compound	space group	system	functional	remark	result	experiment
Ba24RhSn7O40	No. 82	-	r2SCANh	-	formation enthalpy -2.50 eV per atom	-
Te2SeO7	No. 31	scheme: MBD, parts: layers	HSE06+MBD (on r2SCAN+D4's structures)	-	HSE06+MBD exfoliation energy 34.8 meV Å⁻²	-
Sc3Hf2Sb3	P63/mcm	(10-12) surface	r2SCAN	-	surface energy γ 1.29 J/m^2	-
MgNiO2	No. 123	-	r2SCAN+U	-	calculated bandgap energy 3.58 eV	-
TbPt2Al	P63/mmc	-	r2SCAN	-	formation enthalpy -1.28 eV per atom	-
KYCu2O4	No. 123	-	r2SCAN	-	largest atom-resolved magnetic moment 0.47 μB; net magnetization 0.00 T; energetic preference for ferromagnetism over the lowest-lying alternative ordering -40 meV per magnetic atom	-
PbGe3	No. 115	-	r2SCAN+rVV10	-	density 6.60 g/cm^3; E_compound − E_competing phases 189 meV atom⁻¹; cohesive energy 3.63 eV per atom; density of states at the Fermi level 0.07 per eV per atom	-
ScTi2Rh2	No. 139	-	r2SCAN	-	formation enthalpy -0.61 eV per atom	-
Li3Zn3Ge6O16	No. 4	-	r2SCAN	-	formation enthalpy -1.84 eV per atom	-
K7Ca8Bi8ZnCl48	No. 1	-	HSEsol	the magnetic order is undecided	largest atom-resolved magnetic moment 0.31 μB; net magnetization 0.01 T	-
CuAl8	No. 139	-	r2SCAN	-	V/N 15.4 Å3/atom	-
La2RhGe3	No. 191	(10-11) face	r2SCAN	-	surface energy γ 1.18 J/m^2	-
BaVN2	No. 129	-	HSE06	-	calculated bandgap energy 1.63 eV	-
zinc-blende MgS	-	-	r2SCAN+rVV10	-	density 2.08 g/cm^3; cohesive energy 4.09 eV per atom	MgS (Fm-3m): cohesive energy = 739 kJ/mol (heats of formation); MgS (cubic, Fm-3m): density = 2.68 g/cm³ (theoretical density)
YAuTe2	No. 8	-	r2SCAN+rVV10	-	calculated bandgap energy 0.31 eV	-
CrHf2O6	No. 2	-	r2SCAN+U	-	V/N 10.6 Å3/atom	-
LiMn2N3	No. 36	-	r2SCAN	-	calculated bandgap energy 0.00 eV	-
Cu2CdSnSe2S2	No. 5	-	HSE06	-	calculated bandgap energy 0.85 eV	-
Pd5InSe2	No. 139	-	r2SCAN+rVV10	-	bulk modulus 60 GPa	-
K24Ag7TiF48	P-1	-	HSE06	-	calculated bandgap energy 1.73 eV	-
BiAsSe3	No. 160	-	HSE06	-	calculated lowest direct bandgap 0.59 eV; calculated energy gap including spin-orbit interaction 0.28 eV	-
KC3O4N3	P21/m	-	r2SCAN	-	formation enthalpy -0.53 eV per atom	-
cubic BaSnO3	No. 221	-	DD-r2SCANH with spin-orbit coupling	-	calculated bandgap energy 3.67 eV	band gap = 2.99 eV (cubic perovskite, single crystal, 297 K, indirect, optical transmission)
K2ZnSiTe4	No. 121	(201) face	r2SCAN	-	surface energy γ 0.29 J/m^2	-
In3VO6	No. 206	neutral vacant vanadium site, V-rich	r2SCAN+U	-	defect formation energy 5.45 eV	-
Hf6GaSb2	No. 189	-	r2SCAN	-	V/N 21.0 Å3/atom	-
Ga4SiC4	P63mc	-	r2SCAN+rVV10	-	formation enthalpy 0.34 eV per atom	-
SmCoSi2	No. 63	(110) face	r2SCAN	on (110), nearest to Si and Sm	activation barrier E_a for NH3(ads) dissociation calculated with the r2SCAN functional 0.85 eV; r2SCAN dissociative adsorption energy of NH3 (adjacent fragments) -1.37 eV; NH3 dissociation TS energy (r2SCAN) -0.205 eV	-
Zr4AlC3	No. 194	dilute Au impurity	r2SCAN	-	heat of solution of gold on the aluminum sublattice -0.34 eV; enthalpy of solution of Au substituting for Al at the solubility limit 0.69 eV; change in supercell volume on replacing one aluminum atom with gold -0.5 Å^3	-
Zr6Ru7Al16	No. 225	(210) face	r2SCAN	-	surface energy γ 2.08 J/m^2	-
Cu2BeSiTe4	No. 82	-	DD-r2SCANH with spin-orbit coupling	-	smallest vertical gap relative to the band gap E_g, both from DD-r2SCANH 0.33 eV	-
O1-NiO2	P-3m1	-	r2SCAN+U+rVV10	-	calculated bandgap energy 1.49 eV	-